First-principles data

| Crystal | Symmetry | Functional | Remark | E_f [eV atom⁻¹] |
|---|---|---|---|---|
| NbWSe4 | Pmmn | r2SCAN+rVV10 | doubtful: it includes the strain energy of another functional's geometry | -0.76 |
| HfSi2N4 | I-42d | DFT (PBE) | - | -1.14 |